DFT results

formula & symmetry & method & remark & mean electron mass [m_e] \\
\hline
Al₃Ga₃Sb₅As & P3m1, #156 & r²SCAN & - & 0.15 \\
NaBTiO₄ & I-4, #82 & TASK & doubtful & 4.71 \\